Calculated properties

According to PBE0-D3(BJ)//ωB97X-D3(BJ), the gas-phase dissociative ionization e⁻ + IrCp2 → IrCp⁺ + Cp + 2 e⁻ (remark: not checked against measurements) has a thermochemical threshold at 0 K of 11.00 eV.
At the r2SCAN+rVV10 with PBEsol's Born charges and ε∞ level, Hf-substituted anatase TiO₂ (1 Hf on Ti sites per 8 formula units) ((001) film at 0% biaxial strain, space group P-42m, the ideal anatase cell's axes a ≤ b, single domain at 0 K and fixed strain) (remark: this method missed its lab check) shows an out-of-plane εr between E = −1 and +1 MV/cm of 25.2, an out-of-plane ΔP at 1 MV/cm of 2.14 μC/cm² and a dielectric energy storage density under a field of 1 MV/cm perpendicular to the film of 1.07 J/cm³.
At the CCSD(T)//ωB97X-D3(BJ) level, gaseous GaMe(OH2) (name: aqua(methyl)gallium) (remark: not checked against measurements) shows a vertical ionization potential of 7.38 eV and an AIE of 7.04 eV.
At the r2SCAN meta-GGA level, the carbon–oxygen complex (C_Si–O_N) in β-trisilicon tetranitride (No. 176) (in its lowest form at each charge) (remark: its two charges lie on unlike sites or axes; not checked against measurements) shows a (0/−) acceptor level above the valence band of 3.31 eV, a d(ET − EV)/dp, 0/-1 level of 13 meV/GPa and a pressure coefficient of EC − ε(0/-1) of 1 meV/GPa.
At the rev-vdW-DF2 on r2SCAN+rVV10 geometries level, the reaction Si-H + NH3 → Si-NH2 + H2 of one molecule with one Si-H bond in a-SiCN:H with 39 at.% H (modeled as Si₃₆N₂₂C₂₈H₅₄) (at one 1.49 Å bond picked for a low product, with the attacked Si bonded to 1 H, 2 N and 1 C, and the leaving H to 1 Si) (remark: barely checked against measurements; the glass is a bond-switching model; other bonds change too; probably about 0.2 eV too low, to judge by coupled cluster on molecules) shows a reaction barrier measured from the free molecule and the empty glass of 1.18 eV and a transition-state energy above the molecule's lowest state beside the bond of 1.42 eV.
At the PBE0-D3(BJ)//ωB97X-D3(BJ) level, the gas-phase DEA reaction MnO₃Cl + e⁻ → MnO₃⁻ + Cl (remark: not checked against measurements; the double hybrid and the other functionals disagree) shows a thermochemical threshold at 0 K of -1.16 eV.
At the r2SCAN+rVV10 level, an unsupported (101) thin film of I41/amd anatase TiO₂ with a thickness of 4 metal-atom layers (2×1 cell, with 2 × (O replaced by 2 F) on each face per 39 Å² cell) (remark: not checked against measurements; the k-mesh can miss a band edge) shows a χ (bulk CBM, two-surface average) of 6.99 eV.
According to PBEsol with a finer k-mesh on r2SCAN+rVV10 geometries, a wurtzite-type Al₀.₆₇Sc₀.₃₃N(0001) capacitor with Ti-terminated TiN(111) electrodes at zero bias (8 cation planes thick, ordered alloy with zigzag chains of the rarer cation, rock-salt TiN strained to fit the film, abrupt single-domain model, with 1/3 N removed for each outermost cation at its top interface, polarized toward the top interface) (remark: the same calculation in HSE06 missed its lab check; the electrode is strained by up to 5.6%) has a φBn at the interface where P points from the electrode into the film of 0.45 eV, an electron Schottky barrier height with polarization pointing toward the interface of 0.40 eV, a hole Schottky barrier height with polarization pointing away from the interface of 2.35 eV and a hole barrier Φh at the interface with positive bound polarization charge of 2.39 eV.
At the rev-vdW-DF2 level, the band of the antisymmetric C-H stretch of CH3 bonded to N (the lower in wavenumber of 2 such; 5 modes per cell) at the reacting site after the step O-H* + HfCp(NMe2)3 → O-Hf(C5H5)(NMe2)2* + HNMe2 on α-cristobalite SiO2(101) with 4.9 single silanols per nm² (1.6 nm² cell) (remark: not checked against measurements; the product may have lower forms) shows an IIR per cell (E ⊥ surface) of 42 km/mol.
At the HSE06 hybrid DFT level, Cu on Si's site in 3C-SiC (F-43m) (remark: this method missed its lab check on levels) shows an emission linewidth at 300 K for hole capture by the -1 charge state of 0.35 eV.
At the transition-state theory on optB88-vdW//r2SCAN+rVV10 level, the reaction C2H5O* → C2H4 + O* + H* at a full inhibitor layer of ethanol (bound by EtOH + OH* → C2H5O* + H2O; 4.5 per nm²) on hydroxylated monoclinic ZrO₂ (1̄11) surface with a bridging OH density of 4.5 nm⁻² (1.33 nm² cell) (remark: r2SCAN+rVV10 missed its lab check on layers' densities and losses) shows a lg(r_net / s⁻¹) per site, competing pathways excluded, T = 150 °C of -7.0, a lg(r_net / s⁻¹) per site, competing pathways excluded, T = 250 °C of -3.2, a lg(r_net / s⁻¹) per site, competing pathways excluded, T = 350 °C of -0.6 and a lg(r_net / s⁻¹) per site, competing pathways excluded, T = 450 °C of 1.2.
According to HSE06 on r2SCAN geometries, an O atom (bonded to 1 In and 2 Ga at 1.88 to 2.14 Å) in melt-quenched amorphous InGaZnO₄ (quench rate 3 K/ps) (defect-free, quenched sample 5) (remark: such values missed their lab check; a learned potential made the glass) has a ¹⁷O NMR quadrupolar coupling parameter C_Q of 3.62 MHz.